First-principles data

* amorphous InGaZnO4 of low density (4.75 g/cm³), Zn atom (bonded to 4 O; 3.98 Å from the defect) at an O vacancy (charge 0; the missing O was bonded to 1 In, 1 Ga and 1 Zn; nearest metals In at 1.6 Å, Ga at 1.7 Å, Zn at 1.8 Å, In at 3.7 Å and Zn at 4.0 Å): DFT (r2SCAN) (remark: such values missed their lab check; a learned potential made the glass) ⁶⁷Zn NQCC (C_Q) 15.4 MHz, electric-field-gradient (EFG) asymmetry η 0.89